{"compound": "HgTe", "space_group": "F-43m", "method": "Boltzmann transport at a constant relaxation time (r2SCAN's bands fitted to HSE06's, with spin-orbit coupling)", "Nv*K* for holes (p = 10²⁰ cm⁻³, T = 300 K)": 1.3}
{"compound": "Sn3Ge", "space_group": "P-4m2", "method": "Boltzmann transport at a constant relaxation time (r2SCAN's bands fitted to HSE06's, with spin-orbit coupling)", "Nv*K* for holes (p = 10²⁰ cm⁻³, T = 300 K)": 1.5}